First-principles data

Crystal  Symmetry  Case  Method  Result
Ga<sub>2</sub>GeSe  No. 122  -  r2SCAN+rVV10  shear modulus 36 GPa; elastic modulus (E) 90 GPa
FeSb<sub>2</sub>  No. 58  (1 1 0) facet  r2SCAN  E<sub>vac</sub> − E<sub>F</sub> 4.6 eV